BEEF-vdW run on HgAu2SiSSe3 (space group Cm, No. 8) finished: calculated band gap = 0.72 eV